DFT results

L12 TiIr3(111) slab (No. 221), 6.6 Å film by PBEsol+DMFT -> largest lasting moment of a d shell in the paramagnet 0.143 μB, largest instantaneous moment of a d shell 1.569 μB, mass enhancement of the quasiparticles 1.042